Calculated properties

a-InGaZnO$_{4}$ (cooling rate 270 K/ps), O atom (bonded to 1 In, 1 Ga and 1 Zn at 1.80 to 2.25 Å), quenched structure 4, no defects; LAK on r2SCAN geometries (remark: such values missed their lab check; a learned potential made the glass; the sign means little, as η is near 1); C_Q(¹⁷O) 4.02 MHz